formula; space group; system; theory; remark; result
rutile GeO2; -; Vac_Ge–Si_Ge, charge -2, spin 1, about C1 symmetry, nucleus: Ge with 6 O at 1.85 to 1.91 Å, 1.91 Å from the atom with the most spin; PBEsol on HSE06 geometries; -; "⁷³Ge quadrupolar coupling constant 10.3 MHz; Voronoi atomic spin population ρ -0.007 electrons"
α-Al2O3; R-3c; C on O's site next to Ge on Al's site, charge +1, spin 1, about C1 symmetry, nucleus: Ge with 1 C at 1.86 Å and 5 O at 1.86 to 2.03 Å, part of the defect, 1.86 Å from the atom with the most spin; r²SCAN on HSE06 geometries; -; "⁷³Ge quadrupolar coupling constant 70.7 MHz; Voronoi atomic spin population ρ 0.001 electrons"
wurtzite AlN; -; Ge_Al–Be_Al, charge +1, spin 1/2, about C1 symmetry, nucleus: Ge with 4 N at 1.87 to 1.88 Å, part of the defect, 3.75 Å from the atom with the most spin; HSE06; the sign means little, as η is near 1; "⁷³Ge quadrupolar coupling constant -10.5 MHz; quadrupole asymmetry parameter 0.98"
monoclinic ZrO2; -; Ge_Zr–Al_Zr, charge 0, spin 1/2, about C1 symmetry, nucleus: Ge with 4 O at 1.80 to 1.83 Å, part of the defect, 2.7 Å from the atom with the most spin; DD-PBE0 on HSE06 geometries; a lower, rearranged state exists; "⁷³Ge quadrupolar coupling constant -45.4 MHz; Voronoi atomic spin population ρ -0.006 electrons"